Computed values

## 3C-SiC, W-for-Si substitution, +1 charge state with 1 unpaired e⁻
HSE06 results
remark: from a small supercell, whose images affect the defect strongly
W–C distance to the 4 nearest C neighbors: 1.98 Å